According to PET-OMat-S (machine-learned potential), RuNiAl2 in P4/mmm has a bulk modulus of 180 GPa.

According to GGA-PBEsol, Pb2Sn4MgCdTe8 in Fmmm has a formation energy of -0.37 eV per atom.

At the GW (G0W0@PBEsol) level, Cd3S2Te in Cm (+3% (001) biaxial strain) shows a calculated band gap of 1.05 eV.

At the r2SCAN+rVV10 level, Hf3Pt5 in Pbam (remark: doubtful: it includes the strain energy of another functional's geometry) shows a formation energy of -1.13 eV per atom.